bixbyite indium oxide, N_O–Al_In pair, C1 geometry, q = 0
functional: r²SCAN
N–Al bond length at the defect: 2.006 Å
average distance between the defect Al atom and 5 neighboring O atoms: 1.988 Å
net spin magnetic moment: 1 μ_B